Computed values

When CoMnZn4 [Immm] (in the unit cell of MnRuZn4) is calculated with MACE-MPA-0 (machine-learned potential), the G_Hill is 45.51 GPa, the polycrystalline Young's modulus (Hill) is 116.5 GPa, the polycrystalline Poisson's ratio ν (Hill average) is 0.280, the polycrystalline longitudinal elastic wave velocity v_l is 4.485 km s⁻¹, the aggregate shear-wave velocity V_S is 2.479 km s⁻¹ and the Debye temperature derived from elastic moduli is 340.9 K.

When ordered Sn0.4Ge0.6Te [R-3m] is calculated with PET-OMat-S (machine-learned potential), the G_Hill is 25.32 GPa, the polycrystalline Young's modulus (Hill) is 63.05 GPa, the c11 is 73.30 GPa, the c12 is 18.04 GPa, the c13 is 31.95 GPa and the c33 is 60.28 GPa.

When Ag5Si [Amm2] is calculated with PET-MAD-S 1.6 (machine-learned potential), the G_Hill is 25.14 GPa, the polycrystalline Young's modulus (Hill) is 69.11 GPa, the polycrystalline Poisson's ratio ν (Hill average) is 0.374, the polycrystalline longitudinal elastic wave velocity v_l is 3.672 km s⁻¹, the aggregate shear-wave velocity V_S is 1.645 km s⁻¹ and the Debye temperature derived from elastic moduli is 215.3 K.

When Y2NiZn [P4/mmm] is calculated with SevenNet-l3i5 (machine-learned potential), the G_Hill is 9.59 GPa, the polycrystalline Young's modulus (Hill) is 27.47 GPa, the c11 is 99.68 GPa, the c12 is 50.35 GPa, the c13 is 53.26 GPa and the c33 is 94.17 GPa.

When CoCu4Ni3 [P-4m2] is calculated with PBEsol, the G_Hill is 77.37 GPa, the polycrystalline Young's modulus (Hill) is 205.3 GPa, the c11 is 252.8 GPa, the c12 is 167.6 GPa, the c13 is 171.1 GPa and the c33 is 252.9 GPa.

When Cs3Nb2S11 [C2/c] is calculated with PET-OMAD-S (machine-learned potential), the G_Hill is 4.71 GPa, the polycrystalline Young's modulus (Hill) is 12.16 GPa, the polycrystalline Poisson's ratio ν (Hill average) is 0.292, the polycrystalline longitudinal elastic wave velocity v_l is 2.214 km s⁻¹, the aggregate shear-wave velocity V_S is 1.201 km s⁻¹ and the Debye temperature derived from elastic moduli is 128.7 K.

We ran r2SCAN on AsIn4P2Sb [Pmm2] and found that its G_Hill is 29.33 GPa, its polycrystalline Young's modulus (Hill) is 75.36 GPa, its polycrystalline Poisson's ratio ν (Hill average) is 0.285, its estimated Vickers hardness (empirical correlation) is 4.429 GPa and its polycrystalline longitudinal elastic wave velocity v_l is 4.323 km s⁻¹.

When Ag2Ta6TiV3 [I4mm] is calculated with MACE-MPA-0 (machine-learned potential) (remark: doubtful: it relaxed to a cell whose proportions differ from the given one's by over 8%), the G_Hill is 31.76 GPa, the polycrystalline Young's modulus (Hill) is 88.53 GPa, the c11 is 184.1 GPa, the c12 is 118.0 GPa, the c13 is 128.7 GPa and the c33 is 143.1 GPa.

We ran PET-OMAD-S (machine-learned potential) on CGe3Si6 [Imm2] and found that its G_Hill is 54.14 GPa, its polycrystalline Young's modulus (Hill) is 136.3 GPa, its polycrystalline Poisson's ratio ν (Hill average) is 0.259, its estimated Vickers hardness (empirical correlation) is 8.175 GPa, its polycrystalline longitudinal elastic wave velocity v_l is 6.828 km s⁻¹ and its aggregate shear-wave velocity V_S is 3.893 km s⁻¹.

When TaCrIr6 [P4/mmm] is calculated with SevenNet-l3i5 (machine-learned potential), the G_Hill is 142.1 GPa, the polycrystalline Young's modulus (Hill) is 371.9 GPa, the c11 is 538.2 GPa, the c12 is 178.1 GPa, the c13 is 250.9 GPa and the c33 is 474.3 GPa.

We ran PET-OMat-S (machine-learned potential) on LaCu4Sn2 [I4/mcm] (on the lattice of SrCu4Sn2) and found that its G_Hill is 35.29 GPa, its polycrystalline Young's modulus (Hill) is 92.30 GPa, its c11 is 137.1 GPa, its c12 is 31.29 GPa, its c13 is 56.24 GPa and its c33 is 170.8 GPa.

We ran PET-OMat-S (machine-learned potential) on LaCoH6 [R-3m] and found that its G_Hill is 44.59 GPa, its polycrystalline Young's modulus (Hill) is 109.8 GPa, its c11 is 147.8 GPa, its c12 is 36.58 GPa, its c13 is 33.46 GPa and its c33 is 115.5 GPa.

When Ag2MoPt4Ti [P-4m2] is calculated with EAM (force field), the G_Hill is 43.85 GPa, the polycrystalline Young's modulus (Hill) is 122.0 GPa, the c11 is 217.9 GPa, the c12 is 167.1 GPa, the c13 is 170.3 GPa and the c33 is 222.8 GPa.

We ran MACE-MPA-0 (machine-learned potential) on USn [P63/mmc] and found that its G_Hill is 31.79 GPa, its polycrystalline Young's modulus (Hill) is 84.09 GPa, its polycrystalline Poisson's ratio ν (Hill average) is 0.323, its polycrystalline longitudinal elastic wave velocity v_l is 3.472 km s⁻¹, its aggregate shear-wave velocity V_S is 1.776 km s⁻¹ and its Debye temperature derived from elastic moduli is 191.9 K.

When BeMg3TeS3 [Amm2] is calculated with PET-OMAD-S+D3(BJ) (machine-learned potential), the G_Hill is 18.58 GPa, the polycrystalline Young's modulus (Hill) is 50.40 GPa, the polycrystalline Poisson's ratio ν (Hill average) is 0.356, the polycrystalline longitudinal elastic wave velocity v_l is 5.350 km s⁻¹, the aggregate shear-wave velocity V_S is 2.527 km s⁻¹ and the Debye temperature derived from elastic moduli is 303.0 K.

When InTlCl6 [R-3] is calculated with LDA, the G_Hill is 17.25 GPa, the polycrystalline Young's modulus (Hill) is 45.88 GPa, the c11 is 67.79 GPa, the c12 is 35.40 GPa and the c13 is 34.81 GPa.

We ran MACE-MPA-0 (machine-learned potential) on LuTeSe2O [P4/nmm] and found that its G_Hill is 18.00 GPa, its polycrystalline Young's modulus (Hill) is 47.32 GPa, its c11 is 113.5 GPa, its c12 is 59.72 GPa, its c13 is 24.90 GPa and its c33 is 32.82 GPa.

When Ag2Ga2La3NiSn [Ima2] is calculated with MACE-MPA-0 (machine-learned potential), the G_Hill is 27.45 GPa, the polycrystalline Young's modulus (Hill) is 71.43 GPa, the maximum zone-centre vibrational frequency of the computational cell is 164.6 cm⁻¹, the energy relative to the Amm2 ordering is -0.733 meV/atom, the polycrystalline Poisson's ratio ν (Hill average) is 0.301 and the polycrystalline longitudinal elastic wave velocity v_l is 3.594 km s⁻¹.

When Ba2NaO6Pt [P4/mmm] is calculated with SevenNet-0 (machine-learned potential), the G_Hill is 31.55 GPa, the polycrystalline Young's modulus (Hill) is 85.09 GPa, the c11 is 154.4 GPa, the c12 is 46.20 GPa, the c13 is 69.67 GPa and the c33 is 168.5 GPa.

When BiHInRb [P3m1] (in the unit cell of CsInBiH) is calculated with r2SCAN+rVV10, the G_Hill is 11.46 GPa, the polycrystalline Young's modulus (Hill) is 27.83 GPa, the c11 is 47.07 GPa, the c12 is 14.07 GPa, the c13 is 6.61 GPa and the c33 is 17.44 GPa.

When CrO8RbTe2 [P-3] is calculated with CHGNet 0.3.0 (machine-learned potential), the G_Hill is 10.80 GPa, the polycrystalline Young's modulus (Hill) is 27.65 GPa, the c11 is 43.03 GPa, the c12 is 14.94 GPa, the c13 is 14.01 GPa and the c33 is 24.36 GPa.

When GeMnZr [I4/mmm] is calculated with MACE-MPA-0 (machine-learned potential), the G_Hill is 66.66 GPa, the polycrystalline Young's modulus (Hill) is 166.5 GPa, the c11 is 163.4 GPa, the c12 is 78.95 GPa, the c13 is 74.00 GPa and the c33 is 219.5 GPa.

When Ta3Cr4 [I4/mmm] is calculated with MACE-MPA-0 (machine-learned potential), the G_Hill is 86.52 GPa, the polycrystalline Young's modulus (Hill) is 231.1 GPa, the c11 is 430.7 GPa, the c12 is 140.8 GPa, the c13 is 144.0 GPa and the c33 is 392.1 GPa.

When C30H12S4 [P-1] is calculated with rVV10, the G_Hill is 2.82 GPa, the polycrystalline Young's modulus (Hill) is 7.82 GPa and the polycrystalline Poisson's ratio ν (Hill average) is 0.387.